Calculated properties

[r2SCAN] zinc blende GeSi: volume = 21.3 Å³/atom